{"compound": "Hf2ZrTiO8", "space_group": "Pmm2, orthorhombic", "method": "DFT-PBEsol", "computed minimum vertical band gap [eV]": 2.312}
{"compound": "cubic perovskite CsMgF3", "system": "+2.4% equibiaxial strain in (001), other strain components zero", "method": "HSE06@PBE", "computed minimum vertical band gap [eV]": 8.803}